DFT results

[a collision-limit estimate on r2SCAN-D4//PBE0-D3(BJ)] the gas-phase reaction MoO2(OEt)2 → MoO2(OEt) + OEt (remark: not checked against measurements): upper limit of log10 k∞ (k∞ in s⁻¹) at 200 °C = -23.7, upper limit of log10 k∞ (k∞ in s⁻¹) at 300 °C = -16.0, upper limit of log10 k∞ (k∞ in s⁻¹) at 400 °C = -10.6
[r2SCAN-D4/SMD//B3LYP-D4 with no outer waters] aqueous conversion of [Cu(C3H4N2)(H2O)5]²⁺ (octahedral, doublet, ligand bound by 1 ring N, protonated at ring N) to [Cu(C3H4N2)(H2O)4]²⁺ (square pyramidal, doublet, ligand bound by 1 ring N, protonated at ring N), balanced by liquid water; ligand, in any protonation state: pyrazole (remark: not checked against measurements): standard Gibbs free energy change at 25 °C = 6.8 kJ mol⁻¹
[r2SCAN on r2SCAN+rVV10 geometries] a free-standing (100) film of 6 cation layers cut from non-polar orthorhombic (Pbcn) HfO2, indexed on a 4.9 × 5.7 × 5.2 Å cell, with 1 H2O taken up on each face per 30 Å² cell (remark: not checked against measurements; sensitive to the arrangement of H): magnitude of the vacuum-level step across the film = 0.00 eV
[r2SCAN + one-dimensional multiphonon theory with HSE06 coupling] wurtzite gallium(III) nitride (space group P63mc), vacancy–vacancy defect pair (V_Ga–V_N), total magnetic moment 1 μB for q = +1 and 0 μB for q = 0 (remark: from an extrapolated curve; depends on where the coupling is taken; such values missed their lab check badly, and real capture can be far faster): direct multiphonon hole capture cross-section at 300 K, charge state 0 = 5.5e-16 cm²